crystal & space group & system & functional & remark & result \\
\hline
BiSeCl & P3m1, #156 & - & LDA & - & lowest optical-branch frequency at the BZ center (negative for an imaginary mode) 103.7 cm⁻¹ \\
SnGe₃S₂Se₂ & R3m, #160 & at 1.5 GPa & PET-OMAD-S (machine-learned potential) & - & lowest optical-branch frequency at the BZ center (negative for an imaginary mode) 46.66 cm⁻¹ \\
LaRu2GeP & I4mm & +1% biaxial strain in the (001) plane & r2SCAN & - & lowest optical-branch frequency at the BZ center (negative for an imaginary mode) 108.1 cm⁻¹ \\
HfNbAg & P4/nmm & - & MACE-MPA-0 (machine-learned potential) & - & lowest optical-branch frequency at the BZ center (negative for an imaginary mode) 64.47 cm⁻¹ \\
Pb₂MgI₆ & C2/m, #12 & -1.5% uniaxial strain along [010] & r2SCAN+D3(BJ) & - & lowest optical-branch frequency at the BZ center (negative for an imaginary mode) 15.45 cm⁻¹ \\
Hg2SnSiAs4 & I-4 & - & LDA & - & lowest optical-branch frequency at the BZ center (negative for an imaginary mode) 25.69 cm⁻¹ \\
InLiK₂Br₂Cl₄ & P1, #1 & - & r2SCAN & - & lowest optical-branch frequency at the BZ center (negative for an imaginary mode) 27.65 cm⁻¹; direction-averaged optical dielectric constant 2.450; directionally averaged long-wavelength refractive index 1.565 \\
PdMoNb₂ & P4/mmm, #123 & - & HSE06 & - & lowest optical-branch frequency at the BZ center (negative for an imaginary mode) 130.4 cm⁻¹ \\
AgH₃N₃C₃O₃Cl & R3m, #160 & - & MACE-MPA-0 (machine-learned potential) & - & lowest optical-branch frequency at the BZ center (negative for an imaginary mode) 41.07 cm⁻¹ \\
Zn₃CdMgO₅ & Imm2, #44 & - & SevenNet-l3i5 (machine-learned potential) & - & lowest optical-branch frequency at the BZ center (negative for an imaginary mode) 62.05 cm⁻¹ \\
GeSi₂C₂Sn & P3m1, #156 & - & PBEsol & - & lowest optical-branch frequency at the BZ center (negative for an imaginary mode) 90.33 cm⁻¹ \\
CdHOBr & P63mc & - & PBEsol & - & lowest optical-branch frequency at the BZ center (negative for an imaginary mode) 26.49 cm⁻¹; direction-averaged optical dielectric constant 4.308; directionally averaged long-wavelength refractive index 2.076; Δn (n_e − n_o) -0.103 \\
RuMn₄Ta & F4̄3m, #216 & +2% biaxial strain in the (111) plane & r2SCAN & - & lowest optical-branch frequency at the BZ center (negative for an imaginary mode) 90.19 cm⁻¹ \\
NiPt₂Ru₃ & P4/mmm, #123 & +1.5% biaxial strain in the (100) plane, other dimensions held & r2SCAN & - & lowest optical-branch frequency at the BZ center (negative for an imaginary mode) 81.59 cm⁻¹ \\
rutile MoO₂ & - & - & SevenNet-l3i5 (machine-learned potential) & - & lowest optical-branch frequency at the BZ center (negative for an imaginary mode) 123.4 cm⁻¹ \\
In₂BaP₂ & R3̄m, #166 & - & r2SCAN & - & lowest optical-branch frequency at the BZ center (negative for an imaginary mode) 59.34 cm⁻¹ \\
AlCa₂AsO₆ & Fm3̄m, #225 & - & r2SCAN & - & lowest optical-branch frequency at the BZ center (negative for an imaginary mode) -180.1 cm⁻¹; direction-averaged optical dielectric constant 3.636; directionally averaged long-wavelength refractive index 1.907; Δn (n_e − n_o) 0.000 \\
CuAg₂Mg & I4/mmm, #139 & +2.4% biaxial strain in the (110) plane, other dimensions held & PET-OMAD-S (machine-learned potential) & - & lowest optical-branch frequency at the BZ center (negative for an imaginary mode) 79.81 cm⁻¹ \\
TeO₂ & Fdd2, #43 & +1.5% shear strain between [100] and [010] & r2SCAN & - & lowest optical-branch frequency at the BZ center (negative for an imaginary mode) 143.0 cm⁻¹ \\
AlV₄C₂P & P6̄m2, #187 & - & PBEsol & - & lowest optical-branch frequency at the BZ center (negative for an imaginary mode) 140.1 cm⁻¹; basal-plane resistivity due to electron-phonon scattering at room temperature 11.73 micro-ohm cm; phonon-limited resistivity along the c axis at room temperature 48.44 micro-ohm cm; e-ph coupling constant 0.151; electron mean free path λ (300 K) 12.60 nm \\
YCl & R-3m & - & r2SCAN & doubtful: a missing or small moment may come from starting with too little spin, or none & lowest optical-branch frequency at the BZ center (negative for an imaginary mode) 46.20 cm⁻¹ \\
SrCd₂S₃ & Immm, #71 & - & PBEsol & - & lowest optical-branch frequency at the BZ center (negative for an imaginary mode) -30.97 cm⁻¹ \\
InGa3P3Sb & Pm & +4.5% shear strain between [010] and [100] & HSE06 & - & lowest optical-branch frequency at the BZ center (negative for an imaginary mode) 51.04 cm⁻¹ \\
MoN & P63/mmc & +1.2% biaxial strain in the (11-20) plane & PBEsol & - & lowest optical-branch frequency at the BZ center (negative for an imaginary mode) 106.8 cm⁻¹ \\